First-principles data

* Y2CoMnO6 (space group R-3): WC density of states within about 0.2 eV of the Fermi level 0.202 states/eV per atom, spin polarisation near the Fermi level 89.76 %, largest spin moment on one atom 2.883 μB